We ran rVV10 on ordered HfS<sub>1.5</sub>Se<sub>0.5</sub> [Pm] and found that its lowest optical phonon frequency at Γ (imaginary shown as negative) is 53.81 cm^-1.
When zinc aluminate spinel (-1.5% [110] uniaxial strain) is calculated with PBEsol, the lowest optical phonon frequency at Γ (imaginary shown as negative) is 186.3 cm^-1.